Formula & System & Method & Remark & Result \\
\hline
CoH(PF3) on the mixed cobalt/silicon-terminated CoSi (100) surface & - & optB88-vdW//rev-vdW-DF2 & the same calculation in rev-vdW-DF2 missed its lab check & formation energy referenced to solid Co and gas-phase HF, PH3 and H2 -2.95 eV \\
adsorbed H2O2 on amorphous HfO2 at an OH coverage of 6.7 groups per nm² & molecular adsorption, coverage 0.84 nm⁻² & rev-vdW-DF2//r²SCAN+rVV10 & not checked against measurements; one small patch, and a learned potential made the glass & adsorption energy (negative if bound) -1.16 eV \\